Within r²SCAN, LiNbPtCd (F-43m) is found to have a formation enthalpy of -0.4 eV atom⁻¹.

Y3Ru2In (P4/mmm) (biaxially strained by +2% in the (110) plane) was studied in SevenNet-l3i5 (machine-learned potential), where its strain energy Es equals 3.690 meV/atom and its ⟨σ∥⟩ (tension positive) equals 1.303 GPa.